Calculated properties

With HSE, we obtain for the (010) facet of ordered Mg0.5Hg0.5S (Pna21) (d_slab = 8.1 Å) a surface energy of 0.35 J/m².